According to PBE, cubic tungsten disilicide (WSi$_{2}$) (space group Fm$\bar{3}$m) (remark: doubtful: it includes the strain energy of another functional's geometry) has a structural energy difference relative to the P6222 form of 817.8 meV atom⁻¹.